Computed values

Crystal, Space group, Case, lab value, Theory, Remark, Result
LaNiSn, P4/nmm, -, -, MS2, -, density of states within about 0.2 eV of the Fermi level 0.601 states/eV per atom
NbSi, "Fm-3m, No. 225", -, -, r²SCAN, -, "density of states within about 0.2 eV of the Fermi level 0.640 states/eV per atom; mean Fermi velocity 5.802 10⁵ m/s; Drude plasma energy (mean over directions) 5.893 eV; resistivity times mean free path, ρλ (mean over directions) 8.510 10⁻¹⁶ Ω m²; energy relative to the Cmcm structure 374.0 meV/atom"
TaRh2B4, "Immm, No. 71", "ε_[001] = -1.5%, uniaxial", -, r²SCAN, -, "density of states within about 0.2 eV of the Fermi level 0.208 states/eV per atom; energy relative to the unstrained cell 3.173 meV/atom; uniaxial stress, positive in tension -7.282 GPa"
Co3Si, P63/mmc, "+2.4% uniaxial strain along [0001], other dimensions held", -, HSE, -, "density of states within about 0.2 eV of the Fermi level 0.494 states/eV per atom; energy relative to the unstrained cell 9.079 meV/atom; uniaxial stress, positive in tension 11.98 GPa"
Sc3S4, I4/mmm, -0.8% biaxial strain in the (100) plane, -, BEEF-vdW, -, "density of states within about 0.2 eV of the Fermi level 0.297 states/eV per atom; energy relative to the unstrained cell 1.754 meV/atom; mean in-plane stress, positive in tension -1.686 GPa"
Ni4Au, "R-3m, No. 166", at a pressure of 8 GPa, -, LDA, -, density of states within about 0.2 eV of the Fermi level 1.587 states/eV per atom; spin polarisation near the Fermi level -74.99 %; largest spin moment on one atom 0.619 μB
ScAu4In, "Cmmm, No. 65", constrained to the YAu4In lattice, -, HSE03, -, density of states within about 0.2 eV of the Fermi level 0.297 states/eV per atom
Pt2Ge, "I4/mmm, No. 139", -, -, LAK, -, density of states within about 0.2 eV of the Fermi level 0.247 states/eV per atom; mean Fermi velocity 11.17 10⁵ m/s
V2AlC, "R-3m, No. 166", -, -, AM05, -, density of states within about 0.2 eV of the Fermi level 0.812 states/eV per atom; mean Fermi velocity 2.494 10⁵ m/s
Ga3AlAs3N, "Pmm2, No. 25", constrained to the Ga3AlP3N lattice, -, GGA-PBEsol, -, density of states within about 0.2 eV of the Fermi level 0.046 states/eV per atom
Cu3In4, "Cmmm, No. 65", constrained to the Rh3In4 lattice, -, HSE, -, density of states within about 0.2 eV of the Fermi level 0.253 states/eV per atom
Mg3In2, "P-3m1, No. 164", -, -, HSE, doubtful, density of states within about 0.2 eV of the Fermi level 0.347 states/eV per atom
MnIr2, Cmmm, -, -, r²SCAN+rVV10, -, density of states within about 0.2 eV of the Fermi level 0.912 states/eV per atom; spin polarisation near the Fermi level 55.67 %; largest spin moment on one atom 3.411 μB
Ta8MnMo, P-1, at 2.5 GPa, -, HSE, -, density of states within about 0.2 eV of the Fermi level 0.704 states/eV per atom
AgTaWMo, "Pm, No. 6", -, -, rev-vdW-DF2, -, density of states within about 0.2 eV of the Fermi level 0.817 states/eV per atom; mean Fermi velocity 3.420 10⁵ m/s
KRuSe2, "R3m, No. 160", -, -, SCAN, -, density of states within about 0.2 eV of the Fermi level 0.978 states/eV per atom; mean Fermi velocity 1.882 10⁵ m/s
Au3AgCu2, "P4/mmm, No. 123", -, -, GGA-PBEsol, -, "density of states within about 0.2 eV of the Fermi level 0.300 states/eV per atom; Drude plasma energy (mean over directions) 8.179 eV; Drude plasma energy (in the basal plane) 8.332 eV; Drude plasma energy (along c) 7.865 eV; resistivity times mean free path, ρλ (mean over directions) 8.624 10⁻¹⁶ Ω m²; resistivity times mean free path, ρλ (in the basal plane) 8.024 10⁻¹⁶ Ω m²"
WV2Ru5, Fmm2, -, -, r²SCAN+SOC, -, density of states within about 0.2 eV of the Fermi level 0.915 states/eV per atom
ZnZr3Ti2, P4/mmm, on the lattice of MgZr3Ti2, -, r²SCAN, -, "density of states within about 0.2 eV of the Fermi level 1.285 states/eV per atom; Drude plasma energy (mean over directions) 3.458 eV; Drude plasma energy (in the basal plane) 3.743 eV; Drude plasma energy (along c) 2.802 eV; resistivity times mean free path, ρλ (mean over directions) 13.49 10⁻¹⁶ Ω m²; resistivity times mean free path, ρλ (in the basal plane) 10.73 10⁻¹⁶ Ω m²"
Mg3ZrIr4, Im-3m, -, -, LDA, -, density of states within about 0.2 eV of the Fermi level 0.312 states/eV per atom
CuInAg, "P2_1/m, No. 11", -, -, r²SCAN+SOC, -, density of states within about 0.2 eV of the Fermi level 0.232 states/eV per atom
MgNbZn2, Fm-3m, -, -, GGA-PBEsol, -, density of states within about 0.2 eV of the Fermi level 0.971 states/eV per atom; mean Fermi velocity 2.839 10⁵ m/s; shear modulus (Hill average) 26.83 GPa; Young's modulus (Hill average) 74.26 GPa; elastic constant C11 113.6 GPa; elastic constant C12 103.0 GPa
Sc2PdCuAl4, Amm2, -, -, r²SCAN+SOC, -, density of states within about 0.2 eV of the Fermi level 0.288 states/eV per atom
ZnInCd3, "Cm, No. 8", -, -, HSE, -, density of states within about 0.2 eV of the Fermi level 0.369 states/eV per atom
BaCaSr4In2O2, I4/mmm, +1.12% shear strain between [001] and [100], -, r²SCAN+D3(BJ), -, density of states within about 0.2 eV of the Fermi level 0.735 states/eV per atom; energy relative to the unstrained cell 0.386 meV/atom; shear stress 0.403 GPa
Heusler FeCo2In, "Fm-3m, No. 225", -, -, r²SCAN+rVV10, -, density of states within about 0.2 eV of the Fermi level 0.652 states/eV per atom; mean Fermi velocity 3.691 10⁵ m/s; spin polarisation near the Fermi level -48.58 %; largest spin moment on one atom 3.057 μB
CoGeSi, "F-43m, No. 216", -, -, LDA (VWN), -, density of states within about 0.2 eV of the Fermi level 0.439 states/eV per atom; mean Fermi velocity 6.403 10⁵ m/s
D022 VAl3, I4/mmm, +0.8% uniaxial strain along [100], -, HSE, -, "density of states within about 0.2 eV of the Fermi level 0.143 states/eV per atom; energy relative to the unstrained cell 0.583 meV/atom; uniaxial stress, positive in tension 1.617 GPa"
L12 MnNi3, "Pm-3m, No. 221", "ε_[110] = +1%, uniaxial", "unstrained MnNi3 (Pm-3m): ordered moment = 3.18 μB (powder, for Mn, ordered, W = 0.905, neutron diffraction)", TPSS, -, density of states within about 0.2 eV of the Fermi level 0.833 states/eV per atom; mean Fermi velocity 3.043 10⁵ m/s; spin polarisation near the Fermi level 2.81 %; largest spin moment on one atom 3.344 μB
MoIn, P21/m, -, -, rMS-RPBEl, -, density of states within about 0.2 eV of the Fermi level 0.622 states/eV per atom; mean Fermi velocity 4.650 10⁵ m/s
Fe7Ni, "R-3m, No. 166", -, -, PBEsol+SOC, -, "density of states within about 0.2 eV of the Fermi level 1.008 states/eV per atom; largest spin moment on one atom 2.636 μB; largest orbital moment on one atom, in size 0.071 μB"
Hf5BN4, "I4/m, No. 87", at a pressure of 6 GPa, -, r²SCAN+rVV10+SOC, -, density of states within about 0.2 eV of the Fermi level 0.237 states/eV per atom